Computed values

## AlGa (P4/nmm)
DFT-r2SCAN results
formation energy: 0.09 eV per atom

## LiVSiO4 (Pnma), (010) surface
DFT-r2SCAN results
surface energy: 1.03 J/m²